Calculated properties

| Formula | Space group | Functional | Zero-field quadrupolar resonance frequency ν_NQR for Li-7 [MHz] | ⁷Li quadrupolar coupling constant [MHz] |
|---|---|---|---|---|
| Li₃BrF₂ | I4/mmm, tetragonal | r2SCAN | 0.081 | 0.162 |
| Li₅AuN₂ | C2/m, monoclinic | r2SCAN | 0.292 | 0.583 |
| Li₂NH | Pnma, orthorhombic | r2SCAN | 0.197 | 0.394 |
| LiCa₄N₂F₃ | C2/m, monoclinic | r2SCAN | 0.364 | 0.729 |
| Li₂(BF₄)F | C2/m, monoclinic | r2SCAN | 0.171 | 0.339 |
| Li₄NH | I4₁/a, tetragonal | r2SCAN | 0.216 | 0.388 |
| α-LiNH₂ | I4̄, tetragonal | r2SCAN | 0.069 | 0.137 |